DFT results

DFT-r2SCAN predicts that tetragonal Pt6RhMn (I4/mmm, #139) (remark: doubtful: it includes the strain energy of another functional's geometry) has an E_f of -0.28 eV/atom.
r2SCAN+rVV10 gives tetragonal Mo2NbO6 (P4_2/mnm, #136) (remark: doubtful: it includes the strain energy of another functional's geometry) an E_f of -2.30 eV/atom.